A free-standing 1.86 nm thick (111) film of cubic NiSi2 (Fm-3m, #225) ([10-1] transport at 300 K, 18 atomic layers, two Si-terminated surfaces with an as-cut outer Si–Ni interlayer distance of 0.78 Å) was studied in RPBE on rescaled r²SCAN geometries (remark: not checked against measurements), where its ratio to the bulk's conductivity (at the same constant relaxation time) equals 0.546. Within PBEsol on rescaled r²SCAN geometries, a free-standing 1.56 nm diameter [111] nanowire of cubic IrAl (Pm-3m, #221) (74 atoms per unit cell, composition Al37Ir37, T = 300 K, transport along the wire axis) (remark: not checked against measurements) is found to have a ratio to the bulk's conductivity (at the same constant relaxation time) of 0.539.